Computed values

* Nb2TiC2 (C2/c): r²SCAN 400–700 nm absorption cross section per volume of a sphere in water in the small-particle limit 15 μm²/μm³, 700–1350 nm absorption cross section per volume of a sphere in water in the small-particle limit 5.0 μm²/μm³